Simulation summary

Ag3 Te4 V1 (P-43m, No. 215), As_Te defect, on 1 of 16 sublattice sites
functional: MS0
remark: doubtful: it includes the strain energy of another functional's geometry
substitution energy: 0.82 eV

ordered In0.5Ga0.5Se0.125Te0.875 (Pm, No. 6), Al_Ga defect (site 2 of 4), on 1 of 8 sublattice sites
functional: SevenNet-l3i5 (machine-learned potential)
remark: doubtful: it includes the strain energy of another functional's geometry
substitution energy: -0.08 eV

Zr3Zn3N (Fd-3m), V substituting for Zr, 1 in 12
functional: LDA
remark: doubtful: it includes the strain energy of another functional's geometry
substitution energy: 1.10 eV

Sc1 Se2 Y1 (P4/mmm, No. 123), P_Se defect (next to 2 Sc and 4 Y), on 1 of 16 sublattice sites
functional: r2SCAN+SOC
remark: doubtful: it includes the strain energy of another functional's geometry
substitution energy: -0.39 eV

VSn3S6Se2 (P2/m), Pb substituting for Sn (site 2 of 3), 1 in 6
functional: r2SCAN+D3(BJ)
substitution energy: 1.04 eV

Au1 Rb1 Te1 (P63/mmc, No. 194), Sb_Te defect, on 1 of 8 sublattice sites
functional: HSE06
remark: doubtful: it includes the strain energy of another functional's geometry
substitution energy: 0.95 eV

Au1 Bi6 Pd3 Sb2 (R-3, No. 148), Ag_Au defect, on 1 of 4 sublattice sites
functional: AM05
remark: doubtful: it includes the strain energy of another functional's geometry
substitution energy: 0.54 eV

Ti2TaSn (P42/mmc), Mn substituting for Ti, 1 in 16
functional: r2SCAN+rVV10
remark: doubtful: it includes the strain energy of another functional's geometry
substitution energy: 0.06 eV